Calculated properties

Crystal, Symmetry, Case, Functional, Remark, Result
monoclinic Ag2Ga2Se3S, C2, -, r2SCAN, -, K0 52 GPa
SrMgZnSn2, P4/nmm, (110) surface, r2SCAN, -, WF 3.86 eV
rhombohedral barium bismuth niobium oxide Ba2BiNbO6, R-3, (10-11) surface plane, r2SCAN+rVV10, -, surface energy γ 0.84 J/m2
rhombohedral Mg4Zr3 intermetallic, R-3m, (0001) surface plane, r2SCAN, -, WF 4.02 eV
monoclinic PbGeTe2, Pm, "temperature: 300, mass of: Pb, mass: 118.7", "Boltzmann equation in r2SCAN+rVV10, with Pb's mass set to 118.7", -, "directionally averaged κL at 300 K from the r2SCAN phonon BTE with one element's mass altered 1.91 W m-1 K-1; largest eigenvalue of κ_lat (r2SCAN, phonon BTE, T = 300 K, one element's mass altered) 2.51 W m-1 K-1; r2SCAN BTE phonon thermal conductivity κph in the direction of poorest heat conduction at 300 K, with one element assigned a different mass 1.40 W m-1 K-1; κ_lat anisotropy ratio (max/min) at 300 K from the r2SCAN phonon BTE with mass substitution on a single element 1.79; mean phonon thermal conductivity of the isotopically pure crystal at 300 K from the Boltzmann transport equation in r2SCAN, with the mass of one element altered 1.92 W m-1 K-1; mean relative phonon linewidth at 300 K (BTE, r2SCAN, one element's mass changed) 3.01 %"
monoclinic Ag2CdSiTe2Se2, C2, (100) surface plane, r2SCAN+rVV10, may be polar, surface energy γ 0.80 J/m2
orthorhombic ZnAlAsS, Pmn21, -, "r2SCANh, of the electrons alone, at long wavelengths", -, birefringence δ 0.028; RI 2.551
orthorhombic potassium sodium sulfide KNaS, Pnma, -, HSE06, -, calculated bandgap 3.70 eV